First-principles data

formula, case, functional, remark, work function with the adsorbate present [eV]
"θ-TaN(0001), with a full layer of NH in the places of the next N", "adsorbed product of the step N-TaCl4* + NH2 → N-TaCl3(NH2)* + Cl (earlier: TaCl5 binds at N-H and loses Cl as HCl), coverage = 1.12/nm2", r²SCAN on r²SCAN+rVV10 geometries, an idealized termination; the product may have lower forms, 4.58
"Ru(0001), with a quarter layer of O in hcp hollows (2×2)", "intact adsorbed AlMeCl2, coverage 0.99 per nm²", r²SCAN on r²SCAN+rVV10 geometries, -, 4.95